formula & symmetry & case & functional & remark & result & observed \\
\hline
Cu6TaNbS8 & F-43m & - & DFT-r2SCAN & - & volumetric mass density 4.58 g cm⁻³; formation energy ΔEcp relative to the most competing phases 0 meV/atom; E_coh 4.56 eV per atom & - \\
Mg2OsH4 & Cmcm & - & r2SCAN+rVV10 & - & formation energy from the elements -0.35 eV per atom & - \\
BaSrHf2O6 & Imm2 & - & r2SCAN+rVV10 & - & volumetric mass density 8.03 g cm⁻³; formation energy ΔEcp relative to the most competing phases 14 meV/atom; E_coh 7.18 eV per atom & - \\
Li4CuAlSe4 & P2_1 & - & r2SCAN+rVV10 & - & formation energy from the elements -1.14 eV per atom & - \\
V2O5 & Cc & - & DFT-r2SCAN & - & formation energy from the elements -2.43 eV per atom & V2O5 (orthorhombic, Pmmn): formation enthalpy -1558 kJ/mol (298 K) \\
TbTmF6 & Fm-3m & - & DFT-PBE & 4f levels left out & calculated direct gap Eg^dir 7.12 eV & - \\
ReOCl3 & P2/m & - & DFT-r2SCAN & - & max. atomic moment 0.36 μB; magnetization 0.00 T; lowest energy among non-FM spin configurations, referenced to FM -3 meV per magnetic atom & - \\
Cu2FeHfS4 & Pc & - & DFT-r2SCAN & - & formation energy from the elements -0.83 eV per atom & - \\
TiRhP & Pnma & ISPIN = 1 & DFT-r2SCAN & - & bulk modulus B 222 GPa & - \\
La2Cu2O5 & Pmc2_1 & - & a learned potential, which relaxed it where DFT didn't & - & relaxed volume (MLIP only) 12.99 Å³ per atom; formation energy E_f from a purely MLIP-based relaxation -2.386 eV per atom; MLIP E_hull (MLIP-relaxed structure) 60 meV/atom & - \\
PdCu4 & I4/m & - & DFT-r2SCAN & - & magnetic moment per atom 0.00 μB per atom & - \\
K2Ca(CO3)2 & R-3m & - & DFT-HSE06 & - & calculated direct gap Eg^dir 6.35 eV & - \\
TaMoS & P4/nmm & - & r2SCAN+rVV10 & - & atomic volume 17.0 Å³ per atom & - \\
Ce3Y4O12 & P-1 & ISPIN = 1 & DFT-r2SCAN & - & volumetric mass density 5.86 g cm⁻³; E_coh 7.07 eV per atom & - \\
Ag3W3F22 & P4/m & - & r2SCAN+U & - & atomic volume 18.9 Å³ per atom & - \\
Ca2CuZn2Sb3 & P63mc & - & DFT-HSE06 & - & calculated direct gap Eg^dir 0.21 eV; volumetric mass density 5.24 g cm⁻³; formation energy ΔEcp relative to the most competing phases 84 meV/atom & - \\
ZnFeO2 & Pna21 & - & a study of an altermagnet's splitting in HSE06 (with PBE+U's k-mesh correction) & - & average altermagnetic spin splitting (HSE06) 0.009 eV & - \\
LaCrC2 & Amm2 & - & DFT-r2SCAN & - & magnetic moment per atom 0.00 μB per atom & - \\
Li3LaCrN3 & R-3 & - & DFT-r2SCAN & - & atomic volume 11.2 Å³ per atom & - \\
MgBe2H6 & F222 & - & DFT-r2SCAN & - & volumetric mass density 0.74 g cm⁻³; formation energy ΔEcp relative to the most competing phases 52 meV/atom; E_coh 2.69 eV per atom & - \\
NbBeB & P6_3/mmc & - & DFT-PBEsol & - & magnetic moment per atom 0.00 μB per atom & - \\
Ba3P2Se8 & C2 & - & HSE06 under pressure (with r2SCAN's cells and pressures) & - & change in the lowest direct HSE06 energy gap per unit volumetric strain 3.38 eV & - \\
In4Ga2Bi3 & R-3m & - & DFT-r2SCAN & - & formation energy from the elements 0.05 eV per atom & - \\
NaSrCrF6 & P2_1/c & - & r2SCAN+U & - & formation energy from the elements -3.48 eV per atom & - \\